r2SCAN+rVV10 run on PS2 (C2/m) finished: calculated minimum vertical band gap = 1.162 eV